tetragonal Ga$_{5}$PtTm [P4/mmm] by DFT (r2SCAN) => volume 18.0 Å³ per atom